First-principles data

C1 Hf1 (P63/mmc, No. 194)
functional: r2SCAN
modulus of elasticity in shear: 178 GPa
elastic modulus: 429 GPa
observed: C1 Hf1 (Fm-3m): shear modulus 179 GPa (ceramic, 298 K, self-bonded sintered compact), Young's modulus 464 GPa

Al1 I6 Y1 (P-1, No. 2)
functional: r²SCAN+rVV10
formation energy from the elements: -1.15 eV/atom

layered LiNbO2
functional: r2SCAN
D_calc: 5.75 g/cm3
cohesive energy per atom: 6.02 eV/atom

CuBe2AlS4 (Pmn21)
functional: r2SCAN
formation energy from the elements: -1.07 eV/atom

Au2 B1 Mg3 Pt3 (P-62m, No. 189), (11-20)-oriented surface
functional: r2SCAN
γ_surf: 1.32 J/m²

Cs1 Mo1 O7 Re1 (Cc, No. 9), (001)-oriented surface
functional: r²SCAN+U+rVV10
remark: perhaps lowered by a distortion
γ_surf: 0.40 J/m²

O6 S1 Te1 (C2/m, No. 12), (001)-oriented surface
functional: r²SCAN+D4
γ_surf: 0.12 J/m²

K2Li2Zn3S5 (I-4)
functional: r2SCAN
modulus of elasticity in shear: 13 GPa
elastic modulus: 34 GPa